Pb substituting for Ag in Ag2HgSnSe2Te2 (C2) (1 in 8) was studied in PBEsol, where its substitutional energy equals 0.14 eV.
Within SevenNet-0 (machine-learned potential), an iron-for-aluminum substitution (FeAl) in D03 Cu3Al (1 of 8 replaced) is found to have a substitutional energy of 2.03 eV.